First-principles data

NiAu₅, slab cut parallel to the (100) plane, film thickness ca. 13 Å, Miller indices {100} in the underlying tetragonal lattice, Ag substitution at the outermost Au positions by GGA-PBEsol → mean nearest-neighbor separation 2.686 Å, thickness t measured between outermost atomic centres 11.46 Å, nearest-neighbor distance between a substituted site and the rest of the film 2.631 Å
BaCoTe₂O₈ in C2/m, (100) slab, film 8.5 angstroms in thickness by HSE → mean nearest-neighbor separation 1.852 Å, film thickness (nucleus to nucleus) 7.523 Å, shortest interatomic distance d_min 1.579 Å
Sr₂Au₂Bi in Cmmm, (110) slab, film 13.5 angstroms in thickness by r²SCAN → mean nearest-neighbor separation 3.001 Å, film thickness (nucleus to nucleus) 11.76 Å, shortest interatomic distance d_min 2.758 Å
ScPd₂In₂ in P3̄m1, (0001) slab, film 5.5 angstroms in thickness by r²SCAN → mean nearest-neighbor separation 2.789 Å, film thickness (nucleus to nucleus) 3.709 Å, shortest interatomic distance d_min 2.785 Å
TaNbN in P3̄m1, (101̄0) slab, film 10.7 angstroms in thickness by r²SCAN → mean nearest-neighbor separation 2.125 Å, film thickness (nucleus to nucleus) 9.346 Å, shortest interatomic distance d_min 2.038 Å
Ni₃Cu₄ in C2/m, (100) slab, film 16.1 angstroms in thickness by r²SCAN → mean nearest-neighbor separation 2.382 Å, film thickness (nucleus to nucleus) 15.26 Å, shortest interatomic distance d_min 2.276 Å
ThCo, (001) film, about 8 Å thick, with Pt for the outermost Co by GGA-PBEsol → mean nearest-neighbor separation 2.720 Å, thickness t measured between outermost atomic centres 6.072 Å, nearest-neighbor distance between a substituted site and the rest of the film 2.764 Å
Ag₈Ge, slab cut parallel to the (100) plane, ≈9 Å thick, Ag → Zn substitution at the outermost Ag sites by GGA-PBEsol → mean nearest-neighbor separation 2.634 Å, thickness t measured between outermost atomic centres 6.625 Å, nearest-neighbor distance between a substituted site and the rest of the film 2.614 Å
L21 ThAu₂In, (110) slab, film 10.0 angstroms in thickness by r²SCAN → mean nearest-neighbor separation 2.989 Å, film thickness (nucleus to nucleus) 8.027 Å, shortest interatomic distance d_min 2.910 Å
Si₂CGe in Fmm2, (100) slab, film 7.0 angstroms in thickness by r²SCAN → mean nearest-neighbor separation 1.891 Å, film thickness (nucleus to nucleus) 5.916 Å, shortest interatomic distance d_min 1.788 Å
Hf5Ru4Co in P4/mmm, (101) surface, 9.4 Å film by r²SCAN → mean nearest-neighbor separation 2.611 Å, film thickness (nucleus to nucleus) 8.536 Å, shortest interatomic distance d_min 2.418 Å
HgZn₄S₃Te₂ in R3m, (112̄0) slab, film 6.1 angstroms in thickness by r²SCAN → mean nearest-neighbor separation 2.367 Å, film thickness (nucleus to nucleus) 4.747 Å, shortest interatomic distance d_min 2.247 Å
HfSn2S3Se3 in R3, sheet, 1 layer by HSE06+D3 → mean nearest-neighbor separation 2.578 Å, thickness t measured between outermost atomic centres 2.993 Å, unit cell dimension a 6.461 Å
Nb₆WPt in I4/mmm, (100) slab, film 9.2 angstroms in thickness by r²SCAN → mean nearest-neighbor separation 2.729 Å, film thickness (nucleus to nucleus) 6.913 Å, shortest interatomic distance d_min 2.643 Å
Ca₂Pd₃Sb in P6₃/mmc, (101̄0) slab, film 4.8 angstroms in thickness by r²SCAN → mean nearest-neighbor separation 2.819 Å, film thickness (nucleus to nucleus) 3.599 Å, shortest interatomic distance d_min 2.639 Å
Ga₃Al₂As₅ in I4̄m2, (100) slab, film 4.0 angstroms in thickness by r²SCAN → mean nearest-neighbor separation 2.388 Å, film thickness (nucleus to nucleus) 2.951 Å, shortest interatomic distance d_min 2.383 Å